At the r2SCAN+rVV10 level, the reaction Ca* + 2 F* + HBr(g) → Ca vacancy + CaFBr(g) + HF(g) at a top Ca atom (originally bonded to 7 F) on (111) CaF2 (cell area 1.52 nm²) (remark: this method missed its lab check on which materials etch) shows an overall reaction energy per atom removed of 6.17 eV.
According to ωB97M(2)//PBE0-D3(BJ), the gas-phase reaction TeEt2 + H2O → TeEt(OH) + C2H6 (remark: not checked against measurements; the barrier from the reactants' complex may be much higher) has an enthalpy of activation at 298 K (one step, relative to separated reactants) of 267.5 kJ mol⁻¹.
At the optB88-vdW//rev-vdW-DF2 level, SiN(C(CH3)(NCH(CH3)2))(CH(CH3)2)/CoSi2(111) (Si-terminated) (remark: the same calculation in rev-vdW-DF2 missed its lab check) shows a formation energy with CH4(g), NH3(g), SiH4(g) and H2(g) as reference species of 4.50 eV.
At the RPBE//rev-vdW-DF2 level, CH3CH2CH3 adsorbed on Si-terminated ZrSi2(021) (axes c < a < b) (remark: the same calculation in rev-vdW-DF2 missed its lab check) shows an energy of adsorption (negative = exothermic) of 0.21 eV and a formation energy relative to CH4(g) and H2(g) of 1.81 eV.
According to DFT-HSE06, the hydrogen-carbon pair (H_i–C_Si) in beta-Si3N4 in #176 (total spin moment of 0 μB in the -1 charge state and 1 μB in the -2 charge state) (remark: it has rearranged away from the named sites; one charge is never the lowest (negative U)) has a generalized coordinate change ΔQ, charge states -1/-2 of 3.57 amu^½ Å and a maximum ionic displacement between the -1 and -2 charge states of 0.64 angstrom.
At the RPBE//rev-vdW-DF2 level, Mo(OH)* → Mo* + OH* on the Mo(111) surface (remark: this method puts whole depositions too far uphill) shows a reaction energy at infinite separation of the adsorbed species of 0.37 eV.
At the transition-state theory on ωB97M-V//PBE0-D3(BJ) level, the gas-phase reaction GeMe3(nPr) → GeHMe3 + propene (remark: not checked against measurements) shows a log10 of the high-pressure-limit unimolecular rate constant k∞ in s⁻¹ at 200 °C of -28.4, a log10 of the high-pressure-limit unimolecular rate constant k∞ in s⁻¹ at 300 °C of -21.0 and a log10 of the high-pressure-limit unimolecular rate constant k∞ in s⁻¹ at 400 °C of -15.8.
According to ωB97M-V/SMD//B3LYP-D4, the aqueous cleavage of the Si-H bond of SiH(SiH3)2-H (a cluster model of silicon) by F⁻ with NH4⁺ (associative mechanism, 3 additional explicit waters, preformed etchant complex at 1 mol/L) (remark: this method missed its lab check) has an activation free energy at 25 °C (largest rise from the reactants or any earlier minimum) of 100.5 kJ mol⁻¹ and a log10 of the Eyring rate constant per bond (s⁻¹) at 25 °C and 1 M preassociated etchant of -4.8.